compound	space group	system	method	result
La2YPt2	P4/mbm	neutral Y-on-Pt antisite, 30-site supercell	r²SCAN+SOC	density of states within about 0.4 eV of the Fermi energy 0.939 states/eV per atom
RuCo4Cu9	P-6m2	-	r2SCAN	density of states within about 0.4 eV of the Fermi energy 0.586 states/eV per atom; spin polarisation of the electronic states near the Fermi level -33.96 %; max. atomic spin moment ms 1.893 μ_B